First-principles data

r2SCAN+rVV10 predicts that the band of the O-H stretch of OH bonded to Ga and In (one mode per cell) at the reacting site before the step O-H* + TiCl4 → O-TiCl3* + HCl on amorphous InGaZnO4 with a surface OH density of 6.9 nm⁻² (1.2 nm² cell) (remark: one small patch, and a learned potential made the glass) has a mean length of the bonds involved in the stretch of 0.965 Å and a bond-parallel Cartesian force constant k_∥ between the two bonded atoms of 48.9 eV/Å².
r2SCAN+rVV10 predicts that the band of the antisymmetric Ta-Cl stretch of Cl bonded to Mo and Ta (mixed with the symmetric Mo-Cl stretch of Cl bonded to three Mo; one mode per cell) at the reacting site after the step TaCl5 → TaCl4* + Cl* on bare Mo(110) (1.1 nm² cell) (remark: the product may have lower forms) has a mean length of the bonds involved in the stretch of 2.415 Å, a bond-parallel Cartesian force constant k_∥ between the two bonded atoms of 7.4 eV/Å² and a contrib. of named motion to band of 61 %.
r2SCAN+rVV10 gives the band of the N-H stretch of hydrogen-bonded NH2 bonded to Hf and Si (one mode per cell) at the reacting site after the step N-H* + HfBr4 → N-HfBr3* + HBr on β-Si3N4(0001) with 6.0 NH2 and 6.0 NH per nm² (1.5 nm² cell) (remark: the product may have lower forms) a mean length of the bonds involved in the stretch of 1.033 Å, a bond-parallel Cartesian force constant k_∥ between the two bonded atoms of 33.8 eV/Å² and a H···N H-bond distance of 2.05 Å.
DFT (PBEsol) gives the band of the antisymmetric C-H stretch of CH3 bonded to Mo (one mode per cell) at the reacting site after the step O-MoCl4* + AlMe3 → O-MoMeCl3* + AlMe2Cl (earlier: MoCl5 binds at O-H and loses Cl as HCl) on α-cristobalite SiO2(101) surface with 4.9 single silanol groups per nm² (1.6 nm² cell) (remark: the product may have lower forms) a mean length of the bonds involved in the stretch of 1.100 Å.
DFT (PBEsol) predicts that the band of the N-C stretch of CH3 bonded to N (one mode per cell) at the reacting site after the step Si-H* + Hf(NEtMe)4 → Si-NEtMe* + HfH(NEtMe)3 on H-terminated Si(100)-(2×1) (one H per dimer atom) (1.2 nm² cell) (remark: the product may have lower forms) has a mean length of the bonds involved in the stretch of 1.450 Å.
DFT (PBEsol) predicts that the band of the antisymmetric N-H stretch of NH2 bonded to two Ru (one mode per cell) at the reacting site before the step NH2* → NH* + H* (earlier: NH2 is adsorbed alone) on bare Ru(0001) surface (1.0 nm² cell) has a mean length of the bonds involved in the stretch of 1.027 Å.
r2SCAN+rVV10 predicts that the band of the C-C stretch of CH bonded to two C and Ir (mixed with the bend of CH bonded to two C and Ir; skeletal bend at Ir bonded to two C and 9 Ir; the lower in wavenumber of 2 such; one mode per cell) at the reacting site before the step C5H5* + H* → CpH (earlier: CpH dissociates at a bond to H) on bare Ir(111) surface (1.0 nm² cell) has a mean length of the bonds involved in the stretch of 1.475 Å, a bond-parallel Cartesian force constant k_∥ between the two bonded atoms of 21.4 eV/Å² and a contrib. of named motion to band of 50 %.
rev-vdW-DF2 predicts that the band of the Ge-Si stretch of Si bonded to three C and Ge (mixed with the skeletal bend at Si bonded to three C and Ge; one mode per cell) at the reacting site after the step Ge-H* + SiMe3(NMe2) → Ge-SiMe3* + HNMe2 on (111) face of germanium with one hydrogen atom chemisorbed on each outermost atom (1.2 nm² cell) (remark: the product may have lower forms) has a mean length of the bonds involved in the stretch of 2.438 Å.